Calculated properties

r²SCAN on PBEsol geometries gives substitutional Mo solute on the Ru site at the core of a basal-slip ⟨a⟩ edge dislocation in ruthenium in P63/mmc (Burgers vector 1/3⟨11-20⟩, line along ⟨1-100⟩, glide plane (0001), one defect per 9.3 Å of line) (remark: this method missed its lab check in other metals) a binding energy to the dislocation (positive if they attract) of 0.44 eV.